Computed values

Formula & Method & Shortest adsorbate-to-substrate B–Ru bond distance [Å] & Shortest adsorbate-to-substrate H–Ru bond distance [Å] & Shortest adsorbate-to-substrate O–Ru bond distance [Å] & B–H bond length in the adsorbate [Å] & B–O bond length in the adsorbate [Å] & O–H bond length in the adsorbate [Å] \\
\hline
BH2OH adsorbed on the Ru(0001) surface & rev-vdW-DF2 & 2.17 & 1.76 & 2.38 & 1.38 & 1.42 & 0.98 \\